Computed values

When 4H-SiC (sheared by +3% between the [0001] and [11̄00] axes) is calculated with WC, the calculated bandgap energy is 2.00 eV. As measured, unstrained SiC (4H, P63mc) has a band gap of 3.26 eV (300 K).
When intermetallic Ti₂WIn (space group P4/mmm) (uniaxially strained by +3% along [110]) is calculated with MS2, the electronic density of states near the Fermi level (within about 0.2 eV) is 0.611 states/eV per atom and the average electron speed at the Fermi level is 3.498 10⁵ m/s.
When Zr₂N₂O (space group I4/mmm) is calculated with PBEsol (remark: doubtful), the hole effective mass (harmonic mean over directions) is 0.742 mₑ.
We ran AM05 on BaCaNb₂B₈ (barium calcium niobium boride) (space group Immm) and found that its electronic density of states near the Fermi level (within about 0.4 eV) is 0.271 states/eV per atom.
When Cd₄ZnS₅ (cadmium zinc sulfide) (space group I4̄m2) is calculated with r2SCAN+rVV10, the calculated bandgap energy is 1.64 eV.
We ran DSH on Li₂SnGeSe₄ (space group Cm) and found that its calculated bandgap energy is 2.41 eV.
We ran WC on Ti3MgC (space group Pm-3m) and found that its electronic density of states near the Fermi level (within about 0.2 eV) is 0.610 states/eV per atom.
When Be₂PN₃ (space group Cmc2₁) is calculated with PBEsol, the hole effective mass (harmonic mean over directions) is 0.968 mₑ, the arithmetic mean of the Voigt and Reuss shear moduli is 182.1 GPa, the Hill Young's modulus EH is 430.6 GPa, the polycrystalline Poisson's ratio ν (Hill average) is 0.182 and the polycrystalline longitudinal sound velocity is 12.04 km/s.